First-principles data

Calculations on AlGa2Si3P3 [Cm] with LDA yield a directionally averaged hole effective mass (harmonic mean) of 0.273 m0.
With HSE, we obtain for BaSr2Si3O9 [R3m] (remark: doubtful: two programs disagree under PBEsol) a directionally averaged hole effective mass (harmonic mean) of 1.533 m0.
With rVV10, we obtain for CoCl3 [C2/m] (remark: doubtful) a directionally averaged hole effective mass (harmonic mean) of 2.823 m0.
With LDA, we obtain for CsKSiH6 [F-43m] a directionally averaged hole effective mass (harmonic mean) of 1.401 m0.